Calculated properties

La2OS2 (Cmc21); r2SCAN+D4; reciprocal of the direction-averaged inverse hole effective mass: 1.365 mₑ
Yb4Rh7Sb6 (Im-3m); PBEsol (remark: doubtful: two programs disagree under PBEsol); density of states within about 0.4 eV of the Fermi energy: 3.802 states/eV per atom
HgCdZnO<sub>3</sub> (C2/m, no. 12); r2SCAN; electron effective mass: 0.26 mₑ
NiCoLaAs<sub>2</sub> (Cmme, no. 67), Ga<sub>As</sub> defect (4-fold site), substituted fraction x = 1/12; r2SCAN+SOC; density of states within about 0.4 eV of the Fermi energy: 0.650 states/eV per atom
Zn3Si2GeP6 (C2); MACE-MPA-0 (machine-learned potential); incompressibility: 82 GPa
AlMnF<sub>5</sub> (Cmcm, no. 63), Ge<sub>Al</sub> defect, substituted fraction x = 1/6; r2SCAN+rVV10; largest local spin magnetic moment μ<sub>spin</sub>: 4.363 μB
Nb<sub>2</sub>TaP<sub>3</sub> (Cm, no. 8), Nb<sub>Ta</sub><sup>×</sup> defect (site 2 of 2), 48-atom host supercell, chemical potentials taken from the elemental phases; r2SCAN; defect formation energy: -0.2 eV
NiCu2Zn3 (P-3m1), Ag substituting for Cu (site 3 of 3), 1 in 12; PBEsol; density of states within about 0.4 eV of the Fermi energy: 0.350 states/eV per atom
beta-nickel monoaluminide, Sb<sub>Al</sub> defect, substituted fraction x = 1/16; r2SCAN; a-axis lattice constant: 2.883 Å; average of the 8 shortest interatomic distances from the doping site: 2.543 Å; relative change in mean atomic volume: 2.067 %
TaTi<sub>3</sub> (Imm2, no. 44), (100) surface, t<sub>film</sub> = 8.4 Å; PBEsol; density of states within about 0.2 eV of the Fermi energy: 1.534 states/eV per atom
Hg<sub>3</sub>MgCa<sub>2</sub>O<sub>6</sub> (C2/m, no. 12); TASK; electron effective mass: 0.64 mₑ
AgSc<sub>3</sub>Mg<sub>4</sub> (P4/mmm, no. 123), (110) surface, t<sub>film</sub> = 4.9 Å; HISS; calculated band gap: 0.0 eV
La2FeCoO6 (R-3), (11-20) surface, 5.4 Å film; PBEsol+SOC (remark: doubtful: it includes the strain energy of another functional's geometry); E<sub>surf</sub>: 1.1 J/m²
Sn<sub>2</sub>Ru (I4/mcm, no. 140), Sr<sub>Ru</sub> defect, substituted fraction x = 1/8; HSE06; energy of substitution: 1.4 eV
Ti2O3 (Immm), P substituting for O (site 1 of 2), 1 in 27; r2SCAN+D3(BJ); energy of substitution: 5.9 eV
TiCs<sub>2</sub>F<sub>4</sub>Cl<sub>2</sub> (C2/m, no. 12), (010) surface, t<sub>film</sub> = 3.4 Å; LDA (remark: doubtful: it includes the strain energy of another functional's geometry); E<sub>surf</sub>: 0.2 J/m²
CuRh<sub>2</sub>W (I4/mmm, no. 139), (100) surface, t<sub>film</sub> = 3.9 Å; PET-OMAD-S (machine-learned potential); E<sub>surf</sub>: 2.5 J/m²
Zn<sub>3</sub>SeTe<sub>2</sub> (Cc, no. 9); HISS+SOC; calculated lowest direct band-gap energy E<sub>dir</sub>: 2.212 eV; reciprocal of the direction-averaged inverse hole effective mass: 0.279 mₑ
ZnPdSr<sub>2</sub> (R3m, no. 160); HSE06; density of states within about 0.4 eV of the Fermi energy: 0.542 states/eV per atom
Pd<sub>4</sub>Ni<sub>2</sub>Ge<sub>3</sub> (Amm2, no. 38); optB86b-vdW (remark: doubtful: it includes the strain energy of another functional's geometry); energy of mixing ΔE<sub>mix</sub> (reference states: Pd<sub>2</sub>Ge and Ni<sub>2</sub>Ge, both in space group P-62m): 71.85 meV/atom
CoCuAs (P4/nmm, no. 129), Sn<sub>As</sub> defect, substituted fraction x = 1/8; r2SCAN; a-axis lattice constant: 3.722 Å; unit-cell edge length c: 5.729 Å; average of the 9 shortest interatomic distances from the doping site: 2.592 Å; relative change in mean atomic volume: 0.958 %
AlAgAu<sub>4</sub>Mg<sub>2</sub> (R-3m, no. 166), (11-20) surface, t<sub>film</sub> = 11.4 Å; PBEsol; workfunction: 4.4 eV
In<sub>4</sub>PdPt<sub>2</sub> (R-3m, no. 166), (10-11) surface, t<sub>film</sub> = 3.6 Å; HSE06; calculated band gap: 0.0 eV
WMnAl<sub>2</sub>O<sub>8</sub> (Cmmm, no. 65); AM05; net magnetization: 0.2 μB per atom
GaCoRuTa (F-43m, no. 216), (110) surface, t<sub>film</sub> = 6.4 Å; HISS; calculated band gap: 0.0 eV
Al<sub>2</sub>InBAs<sub>4</sub> (R3m, no. 160); r2SCAN; a-axis lattice constant: 3.950 Å; unit-cell edge length c: 39.08 Å; density: 4.521 g/cm3; mean distance to the closest neighbouring atom: 2.344 Å; shortest nearest-neighbor distance: 2.055 Å
Zr2Zn3 (P4/mbm), neutral Zn vacancy (4-fold site), 30-atom cell; HSE06; density of states within about 0.4 eV of the Fermi energy: 0.341 states/eV per atom
Li2Ta3N5 (C2/m), (110) surface, 7.7 Å film; PBEsol (remark: doubtful: the gap is so narrow that the bands may be crossed or inverted); calculated lowest direct band-gap energy E<sub>dir</sub>: 0.227 eV
CsHO (Pnma), (100) surface, 8.8 Å film; HSE06; film thickness t from the outermost nuclear positions: 8.292 Å; shortest nearest-neighbor distance: 0.958 Å
Sn<sub>4</sub>GeTe<sub>5</sub> (R-3m, no. 166), (11-20) surface, t<sub>film</sub> = 4.4 Å; PBEsol; mean distance to the closest neighbouring atom: 2.886 Å; film thickness t from the outermost nuclear positions: 2.341 Å; shortest nearest-neighbor distance: 2.758 Å
Cd2HgS2Se (Cmc21), (100) surface, 18.9 Å film; PBEsol; E<sub>surf</sub>: 0.4 J/m²
Sc<sub>5</sub>MgSe<sub>6</sub> (C2/m, no. 12), (010) surface, t<sub>film</sub> = 11.5 Å; r2SCAN; workfunction: 3.0 eV